{"compound": "B19 NbPt", "system": "uniaxial [001] strain of +0.8%", "method": "GGA-PBEsol", "density of states within about 0.2 eV of the Fermi level [states/eV per atom]": 0.845, "mean Fermi velocity [10⁵ m/s]": 4.083, "energy relative to the unstrained cell [meV/atom]": 1.074, "uniaxial stress, positive in tension [GPa]": 2.649}
{"compound": "Mg₃Cu₂In", "space_group": "P4/mmm", "method": "PBEsol+SOC", "density of states within about 0.2 eV of the Fermi level [states/eV per atom]": 0.300}
{"compound": "ZrTiSi", "space_group": "I4/mmm", "method": "rev-vdW-DF2", "density of states within about 0.2 eV of the Fermi level [states/eV per atom]": 0.906}
{"compound": "ZrVSn", "space_group": "I4/mmm", "method": "GGA-PBEsol", "density of states within about 0.2 eV of the Fermi level [states/eV per atom]": 0.638, "shear modulus (Hill average) [GPa]": 49.79, "Young's modulus (Hill average) [GPa]": 132.9, "elastic constant C11 [GPa]": 152.0, "elastic constant C12 [GPa]": 128.0, "elastic constant C13 [GPa]": 109.5}
{"compound": "In₂NAs", "space_group": "P4̄m2", "system": "ε_biax = -2.4% in the (001) plane", "method": "AM05", "density of states within about 0.2 eV of the Fermi level [states/eV per atom]": 0.225, "mean Fermi velocity [10⁵ m/s]": 3.154}
{"compound": "Rh₇Pt", "space_group": "Fm3̄m", "method": "LDA+SOC", "density of states within about 0.2 eV of the Fermi level [states/eV per atom]": 1.414}
{"compound": "BaSr₂La", "space_group": "P4/mmm", "method": "DFT-LDA", "density of states within about 0.2 eV of the Fermi level [states/eV per atom]": 1.522, "mean Fermi velocity [10⁵ m/s]": 1.939}
{"compound": "Ta₂W₅", "space_group": "R3̄m", "method": "r2SCAN meta-GGA", "density of states within about 0.2 eV of the Fermi level [states/eV per atom]": 0.360}
{"compound": "Ca₂ZrFeO₆", "space_group": "Fm3̄m", "method": "r2SCAN+SOC", "remark": "doubtful: the run may have ended in a false, metastable or unconverged electronic or spin state", "density of states within about 0.2 eV of the Fermi level [states/eV per atom]": 0.391, "largest spin moment on one atom [μB]": 1.796, "largest orbital moment on one atom, in size [μB]": 0.084}
{"compound": "HfRu₂Si₂", "space_group": "I4/mmm", "method": "GGA-PBEsol", "density of states within about 0.2 eV of the Fermi level [states/eV per atom]": 0.364, "shear modulus (Hill average) [GPa]": 83.45, "Young's modulus (Hill average) [GPa]": 221.1, "elastic constant C11 [GPa]": 312.9, "elastic constant C12 [GPa]": 166.8, "elastic constant C13 [GPa]": 148.5}
{"compound": "HfRuCoSi", "space_group": "F-43m", "method": "HSE06 hybrid DFT", "density of states within about 0.2 eV of the Fermi level [states/eV per atom]": 0.222, "spin polarisation near the Fermi level [%]": 99.98, "shear modulus (Hill average) [GPa]": 82.79, "Young's modulus (Hill average) [GPa]": 218.8, "elastic constant C11 [GPa]": 295.1, "elastic constant C12 [GPa]": 159.1}
{"compound": "W₂Cu", "space_group": "P3̄m1", "method": "HISS+SOC", "density of states within about 0.2 eV of the Fermi level [states/eV per atom]": 0.565, "mean Fermi velocity [10⁵ m/s]": 4.712}
{"compound": "YCo₂Si₂", "space_group": "I4/mmm", "system": "cell parameters taken from YAu₂Si₂", "method": "GGA-PBEsol", "density of states within about 0.2 eV of the Fermi level [states/eV per atom]": 0.672, "spin polarisation near the Fermi level [%]": 20.65, "largest spin moment on one atom [μB]": 0.591, "Drude plasma energy (mean over directions) [eV]": 4.218, "Drude plasma energy (in the basal plane) [eV]": 4.051, "Drude plasma energy (along c) [eV]": 4.534}
{"compound": "LaAu₂Cd₂", "space_group": "I4/mmm", "system": "cell parameters taken from LaAu₂Ag₂", "method": "HSE06 hybrid DFT", "density of states within about 0.2 eV of the Fermi level [states/eV per atom]": 0.391}
{"compound": "Nb3Ru4Ag", "space_group": "I4/mmm", "method": "TM", "density of states within about 0.2 eV of the Fermi level [states/eV per atom]": 0.340}
{"compound": "TaPdSi", "space_group": "P6̄2m", "system": "cell parameters taken from ZrPdSi", "method": "r2SCAN+rVV10", "density of states within about 0.2 eV of the Fermi level [states/eV per atom]": 0.814}
{"compound": "AuZn", "space_group": "Pm-3m", "system": "on the lattice of AuCu", "method": "r2SCAN+rVV10", "density of states within about 0.2 eV of the Fermi level [states/eV per atom]": 0.212, "mean Fermi velocity [10⁵ m/s]": 16.07}
{"compound": "NiAuIn", "space_group": "Imma", "method": "GGA-PBEsol", "density of states within about 0.2 eV of the Fermi level [states/eV per atom]": 0.476}
{"compound": "HfCuSn", "space_group": "P6₃mc", "system": "uniaxial [11̄00] strain of -1%", "method": "SCAN+rVV10", "density of states within about 0.2 eV of the Fermi level [states/eV per atom]": 0.355}
{"compound": "ordered AgNiAs₀.₅P₀.₅", "space_group": "P4mm", "system": "cell parameters taken from Rh₂Ni₂AsP", "method": "AM05", "density of states within about 0.2 eV of the Fermi level [states/eV per atom]": 0.623}
{"compound": "MgZr₃Pt₂PdAl₂", "space_group": "Amm2", "method": "r2SCAN+SOC", "density of states within about 0.2 eV of the Fermi level [states/eV per atom]": 0.458}
{"compound": "Ta₂CuPdAl₂", "space_group": "C2/m", "method": "mBEEF", "density of states within about 0.2 eV of the Fermi level [states/eV per atom]": 0.634}
{"compound": "Au₃AsTe₄", "space_group": "I4̄2m", "system": "ε_biax = +2.25% in the (001) plane", "method": "HSE06 hybrid DFT", "density of states within about 0.2 eV of the Fermi level [states/eV per atom]": 0.231, "energy relative to the unstrained cell [meV/atom]": 4.095, "mean in-plane stress, positive in tension [GPa]": 0.962}
{"compound": "HfTiNbZn", "space_group": "P4mm", "method": "PBEsol+SOC", "density of states within about 0.2 eV of the Fermi level [states/eV per atom]": 1.116, "mean Fermi velocity [10⁵ m/s]": 3.180}